Simulation summary

DFT (LDA) gives the (010) face of Cd3ZnS2Se2 (space group Cm) (4.1 Å film) an ionization potential of 6.2 eV. DFT-PBE predicts that the (11-20) face of Cd2SSe (space group P3m1) (8.6 Å film) has an electron affinity of 4.3 eV.